Calculated properties

r2SCAN meta-GGA gives CaCuGe (space group Pnma) an elastic constant C44 of 63.8 GPa, an elastic constant C55 of 42.5 GPa and an elastic constant C66 of 40.7 GPa. r2SCAN meta-GGA gives intermetallic Sc₃Zn₂Al₄ (space group C2/m, no. 12) an elastic constant C46 of 1.2 GPa. r2SCAN+rVV10 gives BaTeS₃ (space group Pnma, no. 62) an elastic constant C11 of 43.9 GPa, an elastic constant C12 of 13.4 GPa, an elastic constant C13 of 25.0 GPa, an elastic constant C22 of 72.2 GPa, an elastic constant C23 of 20.2 GPa and an elastic constant C33 of 52.9 GPa. r2SCAN meta-GGA predicts that Y2NiAs2 (space group P63/mmc) has an elastic constant C11 of 180 GPa, an elastic constant C12 of 77.2 GPa, an elastic constant C13 of 67.1 GPa, an elastic constant C33 of 140 GPa and an elastic constant C44 of 64.0 GPa.